Computed values

FePtPdCu (space group F-43m); LDA; DOS within ~0.2 eV of E_F: 0.800 states/eV per atom; average v_F: 2.797 10⁵ m/s; spin polarization around the Fermi energy: -74.90 %; maximum atom-resolved spin moment: 3.070 μ_B
ruthenium, [11-20] axis strained uniaxially by -0.75%; HSE06; DOS within ~0.2 eV of E_F: 0.594 states/eV per atom; average v_F: 9.130 10⁵ m/s
Cu₂InSn (space group Pmmn), initial symmetry P21/m; rVV10; DOS within ~0.2 eV of E_F: 0.349 states/eV per atom
CoGaAl (space group P42/mmc), +1% uniaxial strain along [001]; PBEsol; DOS within ~0.2 eV of E_F: 0.513 states/eV per atom; strain energy per atom: 1.311 meV per atom; tension-positive uniaxial stress: 2.837 GPa